YAG (Y3Al5O12) (Ia-3d), As on Y's site
functional: r²SCAN
Q_Bader(As), q = +2: 2.60 e
Q_Bader(As), q = +1: 2.07 e
Q_Bader(As), q = 0: 1.74 e

graphite(0001) slab, one impact of a neutral 14 eV Ar atom, 60° off normal, 0 K slab, initial line of flight 1.79 and 1.37 Å from two outermost-layer C atoms
functional: RPBE molecular dynamics
remark: not checked against measurements; the slab relaxed to another structure in this functional; one trajectory, not a mean
Ar kinetic energy after reflection: 9.64 eV
fraction of incident energy retained by the reflected Ar: 68.8 %

bare C54-phase TiSi2(001), reaction Ru(tmm)(CO)3 → Ru(CO)3* + tmm* (Ru(tmm)(CO)3 = tricarbonyl(trimethylenemethane)ruthenium), 1.57 nm² supercell
functional: RPBE//r²SCAN+rVV10
remark: not checked against measurements; the slab has a lower form
final-state energy with products adsorbed, relative to reactants at infinite separation: -1.90 eV

baddeleyite-type hafnia, interstitial nickel atom, q = +2, without phonon-carrier scattering, orientational average
functional: PBEsol (partly with r²SCAN force constants) + T-matrix and Boltzmann transport
remark: the same calculation in r2SCAN missed its lab check on dopants that give free carriers; the defect's scattering is probably a little low; the host's anharmonic force constants fit less well than usual
κ_ph (T = 300 K, n_def = 1 × 10¹⁷ cm⁻³): 13.1 W m-1 K-1
phonon thermal conductivity at room temperature and a defect density of 1 × 10¹⁸ cm⁻³: 13.1 W m-1 K-1
lattice thermal conductivity κ_l (300 K, 1e19 defects/cm³): 12.9 W m-1 K-1
phonon thermal conductivity at room temperature and a defect density of 1 × 10²⁰ cm⁻³: 11.3 W m-1 K-1
phononic thermal conductivity at room temperature with 1 × 10²¹ defects per cubic centimetre: 6.59 W m-1 K-1

O3/fluorinated w-ZnO(10-10) (11.9 F nm⁻²), undissociated, 0.75 molecules/nm²
functional: r²SCAN+rVV10
remark: the surface is metastable, as it has a lower form
net QTAIM charge of the adsorbate: -0.11 e
E_vac(after adsorption) − E_vac(before adsorption): -0.17 eV

amorphous Ta2O5 with 4.7 OH per nm², reaction Ru(EtCp)(NC4H4) → RuC11H13N(H)* (in which the surface's O-H bond parts, with what it took from the surface in brackets; Ru(EtCp)(NC4H4) = (ethylcyclopentadienyl)(pyrrolyl)ruthenium), 1.27 nm² cell, gas at 10 Pa
functional: transition-state theory on optB88-vdW//r²SCAN+rVV10
remark: r2SCAN+rVV10 missed its lab check on sticking probabilities; no saddle was found; one patch of a glass that a learned potential made; the path is probably at a poor site; the product can fall back, so it assumes a further step that takes 1 s; the slab has a lower form
log10 of the site-normalized net reaction rate in s⁻¹ at 150 °C, with competing channels neglected: -2.7
log10 of the site-normalized net reaction rate in s⁻¹ at 250 °C, with competing channels neglected: -2.3
log10 of the site-normalized net reaction rate in s⁻¹ at 350 °C, with competing channels neglected: -2.1
log10 of the site-normalized net reaction rate in s⁻¹ at 450 °C, with competing channels neglected: -2.6

an N dangling bond (backed by two Si) with S in place of the N near the interface of Si4O5N2 on Si(001), 4.5 Å into the amorphous Si4O5N2 from interface 2
functional: HISS
remark: one site in one model; shallow levels aren't counted
stable defect charge state q from VBM to CBM of Si: 0.00 e

clean (0001) surface of ruthenium, reaction AlMe3 → C3H8Al* + H* (by C-H scission; AlMe3 = trimethylaluminium) at a full inhibitor layer of bis(dimethylamino)dimethylsilane (bound by SiMe2(NMe2)2 → SiC6H17N2* + ½ H2; 1.9 per nm²), 1.57 nm² supercell, gas pressure 10 Pa
functional: transition-state theory on rev-vdW-DF2//r²SCAN+rVV10
remark: not checked against measurements; an unconfirmed saddle; other bonds change too; the inhibitors move aside, over an unknown barrier; with estimated vibrations
Arrhenius activation energy at 250 °C, relative to the adsorbed state: 0.38 eV
log10 k_fwd (k_fwd in s⁻¹, adsorbed reactant) at 250 °C: 9.4
common logarithm of the rate coefficient for the reverse process (per second) at 250 °C: 6.4
lg of the reactive collision probability at the surface at 250 °C: -0.2

Ti(NMe2)4 adsorbed on Ir(111), with a quarter layer of O in fcc hollows (2×2), undissociated, 0.98 molecules/nm²
functional: r²SCAN+rVV10
remark: partly dissociated, with a bond stretched by over 18%
d_min(N_ads-Ir_surf): 2.17 Å
d_min(Ti_ads-O_surf): 2.04 Å
largest change in Ti-N bond length on adsorption: 0.428 Å
largest change in C-N bond length on adsorption: 0.032 Å
largest change in C-H bond length on adsorption: -0.016 Å

diffusion of S toward the bulk at the Al-terminated θ-CuAl2(001) surface, 1.4 S atoms/nm², from its most stable site on the surface to that 2.15 to 5 Å deep
functional: rev-vdW-DF2
remark: not checked against measurements
overall classical barrier height (ZPE excluded): 3.56 eV

dissociative electron attachment to gas-phase C2H6 yielding CH3⁻ + CH3, parent molecule: ethane
functional: ωB97M-V//ωB97X-D3(BJ)
remark: not checked against measurements
thermochemical threshold at 0 K: 3.78 eV

clean (111) surface of copper, inhibitor layer of pinacolborane (bound by HBpin → BC6H12O2* + ½ H2), 1.48 nm² supercell
functional: r²SCAN+rVV10
remark: this method missed its lab check on layers' densities and losses
saturation density of molecules, until sites are exhausted or further molecules bind over 0.5 eV more weakly than the first: 2.7 molecules per nm²